| Formula | Space group | Method | ΔEf [eV per atom] |
|---|---|---|---|
| LaY3Al4O12 | R32 | r²SCAN | -3.60 |